| Crystal | Space group | System | Method | Remark | Result | experiment |
|---|---|---|---|---|---|---|
| Cs2Rb2PdTe2Cl2 | Cmmm | (131) surface | r²SCAN+rVV10 | - | surface energy 0.38 J/m2 | - |
| La7O8Te2 | I4/mmm | - | r²SCAN+D4 | - | formation energy -3.33 eV/atom | - |
| BaCu9Al4 | R-3m | - | DFT-r2SCAN | - | net magnetic moment 0.00 μB/atom | - |
| CaCd3Sb4O14 | R-3m | - | r²SCAN+rVV10 | - | density 6.64 g/cm³; energy above competing phases 0 meV/atom; cohesive energy 4.42 eV/atom | - |
| TlScO3 | Ibca | (111) surface | DFT-r2SCAN | - | surface energy 0.82 J/m2 | - |
| NiPt2 | R-3m | - | DFT-r2SCAN | - | bulk modulus 232 GPa | - |
| ZnAl4As2Se4 | C222 | - | DFT-HSE06 | - | calculated band gap 2.62 eV | - |
| Zr36Cd15In3N19 | P3m1 | - | DFT-r2SCAN | - | bulk modulus 130 GPa | - |
| Gd5Lu3O12 | R-3 | - | DFT-r2SCAN | - | bulk modulus 150 GPa | - |
| CsRbSiTe3 | P21/c | - | DFT-HSE06 | - | calculated band gap 1.70 eV | - |
| Zr6Cu3P8 | R-3m | - | DFT-r2SCAN | - | bulk modulus 126 GPa | - |
| RbHf7N8 | R-3m | - | DFT-r2SCAN | - | elongation of the equilibrium shape 1 | - |
| Ni8In4TaTe8 | P63/mmc | - | r²SCAN+rVV10 | - | bulk modulus 80 GPa | - |
| CaCo7Si3 | P4/nmm | - | DFT-r2SCAN | - | shear modulus 68 GPa; Young's modulus 163 GPa | - |
| Hg2CdZnS4 | P2221 | neutral Zn monovacancy (V_Zn), under zinc-rich conditions | DFT-r2SCAN | - | formation energy 4.07 eV | - |
| NaSc7V7O28(ClO4) | Fmm2 | - | DFT-HSE06 | - | volume 11.8 Å³/atom | - |
| TiTa5Re10N24 | C2/m | - | DFT-PBEsol | - | bulk modulus 254 GPa | - |
| YCo2B2 | I4/mmm | - | DFT-r2SCAN | - | formation energy -0.53 eV/atom | - |
| ilmenite NaBiO3 | R-3 | (0001) surface | RPBE | relaxed again to a volume 10% larger than its try's | adsorption energy of OH by RPBE 2.56 eV | - |
| BeGaAlO4 | R-3 | - | DFT-HSE06 | - | calculated least direct gap 5.74 eV; calculated band gap with spin-orbit coupling 5.74 eV | - |
| columbite TiO2 | - | - | r²SCAN+U+rVV10 | - | shear modulus 100 GPa; Young's modulus 262 GPa | TiO2 (rutile, P42/mnm): shear modulus = 111 GPa, Young's modulus = 290 GPa |
| Ba2SrAs2 | P21/c | - | r²SCANh | - | calculated least direct gap 1.58 eV; density 4.10 g/cm³; energy above competing phases 46 meV/atom | - |
| IrInSi3P4 | P1 | - | DFT-r2SCAN | - | net magnetic moment 0.00 μB/atom | - |
| ζ-V2O5 | - | - | r²SCAN+D4 | - | formation energy -2.48 eV/atom | V2O5 (Pmmn): formation enthalpy = -373 kcal/mol (298 K) |
| Cu8NiIn7Te16 | P-4 | - | DFT-r2SCAN | - | bulk modulus 50 GPa | - |
| Th5Bi3 | P63/mcm | - | r²SCAN+rVV10 | - | formation energy -0.52 eV/atom | - |
| La3Ge2 | R-3 | - | DFT-PBEsol | - | volume 29.1 Å³/atom | - |
| Sc17Ti4Ta4C21 | P-1 | - | DFT-r2SCAN | - | bulk modulus 154 GPa | - |
| ordered W0.5Mo0.5O3 | P21/c | - | DFT-r2SCAN | - | density 5.85 g/cm³; energy above competing phases 3 meV/atom; cohesive energy 6.02 eV/atom | - |
| YTa3O9 | Pmc21 | - | DFT-r2SCAN | - | hole self-trapping energy 1.04 eV; depth of the self-trapped hole's level 2.30 eV | - |
| RbNa2 | Fd-3m | - | DFT-r2SCAN | - | shear modulus 3 GPa; Young's modulus 7 GPa | - |
| Sc5Bi4Te | I4/m | - | r²SCAN+rVV10 | - | volume 26.4 Å³/atom | - |